{"compound": "Co2PtPd", "space_group": "Pmmm", "method": "PBEsol", "DOS near EF (about ±0.2 eV) [states/eV per atom]": 1.162, "avg. Fermi velocity vF [10⁵ m/s]": 3.123, "spin polarization near the Fermi level [%]": -67.90, "max. atomic spin moment ms [μB]": 1.836, "directionally averaged bare plasma frequency [eV]": 6.528, "direction-averaged ρλ [10⁻¹⁶ Ω m²]": 6.377}
{"compound": "Si7C", "space_group": "P-43m", "system": "+5.4% shear strain between [110] and [001]", "method": "PBEsol", "DOS near EF (about ±0.2 eV) [states/eV per atom]": 0.090, "strain energy [meV per atom]": 13.20, "shear stress [GPa]": 4.444}